First-principles data

1. At2 Ca2 Se1 [R-3m]: r²SCAN + spin-orbit coupling valence-band spin-splitting energy 0.00 meV, valence-band spin-splitting coefficient α 0.00 eV Å, magnitude of the conduction-band spin splitting 0.00 meV, conduction band spin splitting parameter α_c 0.00 eV Å
2. ABW-type CsAlSiO4: r2SCAN E_hull 0.0 meV atom⁻¹, E_coh per atom 5.94 eV per atom, D_calc 3.65 g/cc